{"formula": "SrRhBi", "sg": "Pnma", "xc": "DFT (r2SCAN)", "RMS Fermi velocity v_F,rms [10⁵ m/s]": 4.10, "unscreened plasma frequency along a [eV]": 2.70, "intraband plasma frequency for b-axis polarisation [eV]": 3.63, "Drude plasma frequency for E ∥ c [eV]": 3.09}
{"formula": "Ti₄Rh₃", "sg": "R-3", "xc": "DFT (r2SCAN)", "RMS Fermi velocity v_F,rms [10⁵ m/s]": 2.33, "unscreened plasma frequency along a [eV]": 2.61, "intraband plasma frequency for b-axis polarisation [eV]": 2.61, "Drude plasma frequency for E ∥ c [eV]": 3.36}